- bare Ru(0001), reaction HfCp(NMe2)3 → C11H22HfN3* + H* (by C-H scission; HfCp(NMe2)3 = (cyclopentadienyl)tris(dimethylamido)hafnium) at a full inhibitor layer of (dimethylamino)trimethylsilane (bound by SiMe3(NMe2) → SiC5H14N* + ½ H2; 1.9 per nm²), less one molecule per cell,, 1.57 nm² cell: r2SCAN+rVV10 Bader charge of the reacting Ru atom at the transition state 0.04 e, Bader charge of the reacting C atom at the transition state 0.22 e, Bader charge of the reacting H atom at the transition state -0.02 e